First-principles data

formula, system, functional, remark, "log10 of the uptake rate ratio, W(110) versus hydroxyl-terminated Si3N4, 150 °C", "log10 of the uptake rate ratio, W(110) versus hydroxyl-terminated Si3N4, 250 °C", "log10 of the uptake rate ratio, W(110) versus hydroxyl-terminated Si3N4, 350 °C"
bare W(110) versus β-Si3N4(0001) with 6.0 OH and 6.0 NH per nm², "initial uptake of tetrakis(dimethylamido)hafnium after the inhibitor butanal (100 Pa; a full layer wherever it stays), precursor at 10 Pa", transition-state theory on r2SCAN+rVV10 (no better than guessing on published processes), "this method missed its lab check on sticking probabilities; first steps on ideal surfaces, not a film's selectivity; the slab has a lower form; this approach missed its lab check on selectivity; uptake on W(110) may be too high", -17.8, -16.5, -15.4